The (100) surface plane of tetragonal NiSn$_4$ (space group P4/nbm, tetragonal) (12.5-Å-thick slab) was studied in N12 (remark: doubtful: it includes the strain energy of another functional's geometry), where its surface energy σ equals 0.77 J/m^2.

Within DFT-PBEsol, In substituting for Ag in SrMg9Ag2 (space group P6/mmm) (1 in 12) (remark: doubtful) is found to have a substitutional energy of 0.02 eV.

Within DFT-HSE06, LaMo11Ir4 (space group Immm) (close pair) (remark: doubtful: the cell's symmetry or starting geometry may have kept it from a lower structure) is found to have a near-Fermi-level density of states (DOS, window half-width ≈ 0.4 eV) of 0.908 states/eV per atom.

The (100) surface of Sc2Se2Te (space group Immm) (7.8 Å film) was studied in DFT-HSE06, where its VBM depth below vacuum equals 5.31 eV.

Within DFT-PBEsol, tetragonal InSn$_5$GaBi (space group P4/mmm, tetragonal) is found to have a near-Fermi-level density of states (DOS, window half-width ≈ 0.4 eV) of 0.546 states/eV per atom.

A neutral O monovacancy (v$_{O}$) (site 4 of 5) in monoclinic Ca$_2$VMnO$_7$ (space group Cm, monoclinic) (pure-element reservoirs, 33-atom supercell) was studied in DFT-r2SCAN, where its defect formation enthalpy ΔH$_f$ equals 2.27 eV.

Within DFT-r2SCAN, a substitutional Sn impurity at the In site (Sn$_{In}$) in orthorhombic InGa$_2$AlAs$_4$ (space group Pmm2, orthorhombic) (1 of 4 replaced) is found to have an a-axis length of 4.095 angstrom, a b of 8.190 angstrom, a unit cell dimension c of 11.63 angstrom, a mean distance between the dopant and its 4 nearest neighbours of 2.664 angstrom and a relative change in volume per atom of 1.047 %.

Within DFT-PBEsol, rhombohedral BaMgZn$_2$ (space group R-3m, rhombohedral) is found to have a compression modulus of 33 GPa.

The (110) surface plane of orthorhombic InGeI$_3$ (space group Cmcm, orthorhombic) (4.1-Å-thick slab) was studied in DFT-PBEsol (remark: doubtful: the cell's symmetry or starting geometry may have kept it from a lower structure), where its surface energy σ equals 0.27 J/m^2.

Within DFT-PBEsol, a neutral Te monovacancy (V$_{Te}$) (site 3 of 4) in trigonal Zn$_2$STe (space group P3m1, trigonal) (periodic cell with 48 atoms) is found to have a mean radial shift ⟨Δr⟩ of the defect's first neighbours (negative if inward) of -0.378 angstrom and a largest displacement of a host atom of 0.670 angstrom.

La substituting for Y in a sheet of YI3 (1 in 8) was studied in vdW-DF-cx (remark: doubtful: it includes the strain energy of another functional's geometry), where its substitutional energy equals 0.07 eV.

Within DFT-HSE06, the (10-10) surface plane of hexagonal Ti$_2$Ge (space group P-62m, hexagonal) (17.9-Å-thick slab) is found to have a work function of 3.87 eV.

The (10-10) surface plane of trigonal Y$_2$ZrN$_3$ (space group P-3m1, trigonal) (11.6-Å-thick slab) was studied in DFT (LDA), where its near-Fermi-level density of states (DOS, window half-width ≈ 0.2 eV) equals 0.278 states/eV per atom.

A substitutional Bi impurity at the Ti site (Bi$_{Ti}$) (site 2 of 2) in Ni3Ti-type TiPt$_3$ (1 of 12 replaced) was studied in DFT-r2SCAN, where its a-axis length equals 5.574 angstrom, its unit cell dimension c equals 9.093 angstrom, its mean distance between the dopant and its 12 nearest neighbours equals 2.882 angstrom and its relative change in volume per atom equals 1.434 %.

Within r²SCAN+D3(BJ), monoclinic Mo$_2$SSe$_2$Te (space group C2/m, monoclinic) is found to have a ΔE$_f$ of -0.69 eV/atom.

A substitutional Sc impurity at the Zr site (Sc$_{Zr}$) in tetragonal CaZrMn$_4$Si$_4$ (space group P4/mmm, tetragonal) (1 of 4 replaced) was studied in DFT-HSE06, where its near-Fermi-level density of states (DOS, window half-width ≈ 0.4 eV) equals 0.382 states/eV per atom, its spin polarization around the Fermi energy equals -9.39 %, its net spin magnetisation per cell equals 54.26 μ_B and its largest atomic spin magnetic moment equals 3.545 μ_B.